When the F-43m TiPtGe (110)/P4mm BaTiO3 (100) heterojunction is calculated with r2SCAN+rVV10 with HSE06 band edges, the valence-band edge of the film above that of the substrate is 3.05 eV and the conduction-band edge of the film above that of the substrate is 1.27 eV.

We ran r2SCAN+rVV10 with HSE06 band edges on P63/mmc Ti2GaN(0001) on Ia-3 Ho2O3(100) (remark: this method failed a lab check: a barrier's change between two metals on one substrate; 4f levels left out) and found that its barrier height ΦBn is 1.75 eV and its barrier height ΦBp is 3.79 eV.

We ran r2SCAN+rVV10 with dielectric-dependent hybrid r2SCAN band edges on the F-43m GaSb (100)/F-43m InAs (100) heterojunction, coincidence cell 3 (remark: this method missed its lab check) and found that its conduction-band edge of the film above that of the substrate is 0.86 eV. Experiment gives the interface of GaSb with InAs a conduction band offset of 0.88 eV (in size).

We ran r2SCAN+rVV10 with HSE06 band edges on the P4/nmm WO3 (001)/Fd-3m Si (100) heterojunction and found that its valence-band edge of the film above that of the substrate is -1.74 eV and its conduction-band edge of the film above that of the substrate is -1.19 eV.